Within PBEsol+U, MgCdCr₄Se₈ [F4̄3m] is found to have an atomic volume of 22.3 Å3/atom.

Within MACE-MPA-0 (machine-learned potential), the (001) surface of MoAlB MAB phase [Cmcm] (7.7 Å film) is found to have a surface energy of 2.67 J/m^2.